HSE12s run on BaCa2NP (space group P4/mmm, tetragonal), at 6 GPa finished: calculated band gap = 0.41 eV